amorphous InGaZnO4 of low density (5.53 g/cm³), Ga atom (bonded to 4 O; 3.29 Å from the defect) at interstitial H (charge -1; as H on metal; nearest metals Zn at 1.7 Å, Zn at 1.7 Å, Ga at 3.3 Å, Zn at 3.5 Å and In at 3.7 Å) by r²SCAN (remark: such values missed their lab check; a learned potential made the glass; usually not the lowest form at this charge) -> ⁷¹Ga QCC (C_Q) 17.9 MHz, EFG asymmetry parameter η 0.84
(101)-oriented α-cristobalite SiO₂ with a single-silanol surface concentration of 4.9 × 10¹⁴ cm⁻², surface O atom (bonded to Si, and to B of the adsorbate; 0.3 Å below the adsorbate-free surface's top heavy atom) beside the adsorbed product of the step B-O-H* + HfCl4 → B-O-HfCl3* + HCl (earlier: BCl3 binds at O-H and loses Cl as HCl, then H2O replaces the grafted group's Cl with OH, releasing HCl (twice)), surface coverage 0.61 nm⁻² by r²SCAN on r²SCAN+rVV10 geometries (remark: the product may have lower forms) -> Bader atomic charge q(O) in the electronic ground state -1.62 e, final-state partial charge on O from Bader analysis, including the charge of the core hole -0.90 e
C interstitial solute at the 22° (10 9̄ 1̄ 7)/(5 1̄1 6 7) asymmetric GB in hcp-Ru, site no. 31 of 101 in order of increasing energy from a machine-learning potential, 0.84 solutes per nm² by r²SCAN (remark: not checked against measurements; the solute changed the boundary's structure) -> segregation energy relative to the most stable bulk Ru site (negative = bound) -1.26 eV
polar orthorhombic (Pca21) HfO2, (001) film at -1% biaxial strain, uniform polarization reversal with the polar and spacer layers swapping roles by r²SCAN+rVV10 -> mean distance moved by the anions relative to the cations 0.588 Å, effective charge of an anion over its travel -1.98 e
H-passivated Si(111) surface with one H bonded to each top-layer Si, band of the symmetric Hf-Cl stretch of Cl bonded to Hf (one mode per cell) at the reacting site after the step Si-H* + HfCl4 → Si-HfCl3* + HCl, lateral cell size 1.2 nm² by GGA-PBEsol (remark: not checked against measurements; the product may have lower forms) -> out-of-plane IR intensity per cell 11 km/mol